{"compound": "H incorporated interstitially just under the mixed Si–Ti termination of Ti5Si3(0001)", "system": "the most weakly bound atom of an adsorbed layer of 10.4 H atoms/nm² (5 per cell), with the others left on the surface, most stable site up to 2.15 Å deep", "method": "BEEF-vdW on rescaled rev-vdW-DF2 geometries", "remark": "the same calculation in rev-vdW-DF2 missed its lab check on pure metals", "energy relative to adsorbed H [eV]": -0.39}